Crystal & System & Functional & Remark & Result \\
\hline
freestanding (100)-oriented cubic fluorite CeO2 (Fm-3m) film 4 cation layers thick & bare & r²SCAN+rVV10 & not checked against measurements & ECoN in cation layer 1 from the surface (mean of both sides) 5.2; ECoN in cation layer 2 from the surface (mean of both sides) 7.3 \\
vacuum-separated Hf0.5Zr0.5O2 (210) slab containing 8 cation planes and constructed from the antipolar orthorhombic structure (space group Pbca) & indexed on a 10.0 × 5.2 × 5.1 Å cell, Hf and Zr in alternate planes, with 3 H2O taken up on each face per 73 Å² cell & r²SCAN+rVV10 & not checked against measurements; sensitive to the arrangement of H & effective coordination number (ECN) in cation layer 1, counting from the face with higher E_vac 6.0; effective coordination number (ECN) in cation layer 2, counting from the face with higher E_vac 6.8; effective coordination number (ECN) in cation layer 3, counting from the face with higher E_vac 6.8; effective coordination number (ECN) in cation layer 4, counting from the face with higher E_vac 6.8; effective coordination number (ECN) in cation layer 5, counting from the face with higher E_vac 6.8; effective coordination number (ECN) in cation layer 6, counting from the face with higher E_vac 6.8 \\